Simulation summary

I4/mmm In (001) on top of Pm-3m LuMg (100) was studied in r2SCAN+rVV10, where its work of separation equals 2.34 J/m², its shortest distance across equals 3.07 Å and its contact potential equals 0.863 eV.

Within r2SCAN+rVV10 with HSE06 band edges, monolayer CaI₂ stacked on monolayer MoTeSe (remark: this method failed a lab check: barrier for holes) is found to have a hole barrier from the lower sheet into the upper of 1.33 eV.

Pm-3m ScAl₃ (100) on top of P2₁/c ZrO₂ (111) was studied in r2SCAN+rVV10 (remark: this method failed a lab check: work of separation), where its work of separation equals 1.42 J/m².

Fm-3m Ar (110)/Fm-3m SrF₂ (110), coincidence cell 3 was studied in r2SCAN+rVV10 with HSE06 band edges, where its valence offset (film less substrate) equals -2.39 eV and its conduction offset (film less substrate) equals -1.05 eV.

a film of Mo (110) on Ti-terminated 211 MAX-structured Ti₂SnC (0001) was studied in r2SCAN+rVV10, where its work of separation equals 4.78 J/m², its work of adhesion (at most twice the metal's surface energy) equals 4.78 J/m², its contact angle equals 65.2 degrees and its spacing equals 2.39 Å.

Within r2SCAN+rVV10, Fm-3m K₂Se (110) on top of Fm-3m LaN (100) is found to have a work of separation of 0.449 J/m², a shortest distance across of 3.13 Å and an interface dipole of -0.328 eV.

Fm-3m ScN (100) on top of P4₂/mnm TiO₂ (100) was studied in r2SCAN+rVV10, where its work of separation equals 0.558 J/m², its shortest distance across equals 2.34 Å and its interface dipole equals -1.22 eV.

Within r2SCAN+rVV10 with HSE06 band edges, P4₂/nmc ZrO₂ (001)/Fm-3m PbSe (110), coincidence cell 2 is found to have a valence offset (film less substrate) of -3.93 eV and a conduction offset (film less substrate) of 1.45 eV.